{"compound": "a-InGaO (In:Ga = 1:5)", "system": "O atom (bonded to 1 In and 2 Ga; 2.33 Å from the defect) at an O vacancy (charge +2; the missing O was bonded to 2 In and 2 Ga; nearest metals Ga at 1.7 Å, Ga at 2.2 Å, In at 2.5 Å, In at 2.9 Å and Ga at 3.1 Å)", "method": "LAK on r2SCAN geometries", "remark": "such values missed their lab check; a learned potential made the glass; includes a lasting rearrangement of the glass", "¹⁷O C_Q [MHz]": 5.26}
{"compound": "α-cristobalite SiO2(101) with 4.9 single silanols per nm²", "system": "reaction O-GeH3* + NH3 → O-GeH2(NH2)* + H2 (co-reactant's ligand exchange; following O-H* + Ge2H6 → O-GeH3* + GeH4; the grafted Ge is bonded to one O of the surface; GeH3 = germyl), 1.63 nm² cell", "method": "transition-state theory on rev-vdW-DF2//r2SCAN+rVV10", "remark": "r2SCAN+rVV10 missed its lab check on barriers", "base-10 log of the elementary-step rate constant, in s⁻¹, from the adsorbed initial state at 300 °C": -4.0, "base-10 log of the elementary-step rate constant, in s⁻¹, from the adsorbed initial state at 400 °C": -1.9}
{"compound": "o-HfO2", "space_group": "Pca21, No. 29", "system": "(F_O + Al_Hf) complex, charge +1, spin 1/2, on the O site with 3 Hf at a mean 2.10 Å, about C1 symmetry, nucleus: O with 3 Hf at 2.01 to 2.21 Å, 2.78 Å from the atom with the most spin", "method": "DFT-HSE06", "remark": "a lower, rearranged state exists; the electron may be partly the host's own", "principal component of A(¹⁷O) with the smallest absolute value [MHz]": -0.89, "intermediate-magnitude principal value of the ¹⁷O hyperfine tensor [MHz]": -1.01, "¹⁷O principal hyperfine coupling constant (largest in magnitude) [MHz]": -17.4, "core-polarization contribution to the ¹⁷O isotropic hyperfine coupling constant [MHz]": 4.47}
{"compound": "amorphous In-Zn oxide (In:Zn = 1:5)", "system": "O atom (bonded to 2 In and 2 Zn; 3.45 Å from the defect) at an O vacancy (charge +2; the missing O was bonded to 1 In and 3 Zn; nearest metals Zn at 2.0 Å, Zn at 2.2 Å, Zn at 2.5 Å, In at 2.6 Å and In at 3.3 Å)", "method": "DFT-r2SCAN", "remark": "such values missed their lab check; a learned potential made the glass; the sign means little, as η is near 1", "¹⁷O C_Q [MHz]": 1.06, "quadrupolar asymmetry": 0.91}
{"compound": "cubic Ni3Si", "space_group": "Pm-3m, No. 221", "system": "Cu3Au-type (L1_2), tensile loading in the [110] direction, zero transverse and shear stresses", "method": "DFT-PBEsol", "tensile stress (true) at 1% extension [GPa]": 3.02, "tensile stress (true) at 2.5% extension [GPa]": 6.81}
{"compound": "Si-H bond cleavage in Si(SiH3)3-H (Si cluster model) by aqueous F⁻", "system": "1 M etchant, 4 more waters treated explicitly, direct channel with no intermediate adduct, distinct from the lowest-lying path found", "method": "r2SCAN-D4/SMD//B3LYP-D4", "remark": "this method missed its lab check", "ΔG‡ at 25 °C (maximum rise in G from the reactants or any prior minimum) [kJ mol⁻¹]": 122.7}
{"compound": "gas-phase abstraction Ti(CH3CH(CH3)O)4 + CH3 → Ti(CH3CH(CH2)O)(CH3CH(CH3)O)3 + CH4", "method": "ωB97X-D3(BJ)", "ΔS‡ (298 K, 1 bar, doublet path, vs. separated reactants) [J/(mol K)]": -147.2, "ΔZPE‡ (doublet, relative to separated reactants) [kJ mol⁻¹]": -2.2}
{"compound": "a-InGaZnO (In:Ga:Zn = 4:1:1)", "system": "O atom (bonded to 3 In and 1 Ga; 3.85 Å from the defect) at an O vacancy holding two H (charge +2; as one H on metal and a hydroxyl; the missing O was bonded to 3 In; nearest metals In at 2.1 Å, In at 2.1 Å, In at 2.2 Å, In at 3.0 Å and In at 3.5 Å)", "method": "HSE06 on r2SCAN geometries", "remark": "such values missed their lab check; a learned potential made the glass; the structure isn't a minimum in HSE06", "¹⁷O C_Q [MHz]": -2.14}